V<sub>2</sub>MoO<sub>6</sub> in P4<sub>2</sub>/mnm | r²SCAN+U | local magnetic moment on V 1.13 μ_B | local magnetic moment on Mo 0.85 μ_B
Na<sub>2</sub>Cu(SeO<sub>4</sub>)<sub>2</sub> in P-1 | r²SCAN+U | local magnetic moment on Cu 0.72 μ_B
Fe<sub>3</sub>Ir in R-3m | r2SCAN | local magnetic moment on Fe 3.01 μ_B | local magnetic moment on Ir 0.85 μ_B
CrFe<sub>2</sub>Pt<sub>8</sub> in C2/m | r2SCAN | local magnetic moment on Cr -3.20 μ_B | local magnetic moment on Fe 3.43 μ_B
Ba<sub>2</sub>LaIrO<sub>6</sub> in Fm-3m | r2SCAN | local magnetic moment on Ir 0.87 μ_B | local magnetic moment on O 0.11 μ_B
LaFeNi<sub>3</sub>Cu in P-6m2 | r2SCAN | local magnetic moment on La -0.11 μ_B | local magnetic moment on Fe 2.94 μ_B | local magnetic moment on Ni 0.46 μ_B
WNi<sub>4</sub>Pt<sub>4</sub> in I4/mmm | r2SCAN | local magnetic moment on W -0.12 μ_B | local magnetic moment on Ni 0.53 μ_B | local magnetic moment on Pt 0.08 μ_B
Zr6MnGe2 in P-62m | r2SCAN | local magnetic moment on Mn 2.76 μ_B
rhombohedral Cs6RuF12 (cesium ruthenium fluoride) in R-3, #148 | r2SCAN | local magnetic moment on Ru 1.64 μ_B
SrAg<sub>3</sub>Rh<sub>4</sub>O<sub>12</sub> in Im-3 | r2SCAN | local magnetic moment on Rh 0.11 μ_B
Fr<sub>3</sub>MnCl<sub>5</sub> in I4/mcm | r²SCAN+U+rVV10 | local magnetic moment on Mn 4.30 μ_B
CuC32N8Cl16 in C2/m | r²SCAN+rVV10 | local magnetic moment on Cu 0.64 μ_B
RbPtTeO6 in P312 | r2SCAN | local magnetic moment on Pt 0.30 μ_B
K3CrPu2Te6 in C2/m | r²SCAN+rVV10 | local magnetic moment on Cr 3.34 μ_B | local magnetic moment on Pu 4.96 μ_B
Co<sub>3</sub>Ni<sub>6</sub>Pt in P2<sub>1</sub>/m | r2SCAN | local magnetic moment on Pt 0.38 μ_B
Ca<sub>3</sub>Ce<sub>2</sub>NpN<sub>6</sub> in C2/m | r2SCAN | local magnetic moment on Ce 0.09 μ_B | local magnetic moment on Np 2.58 μ_B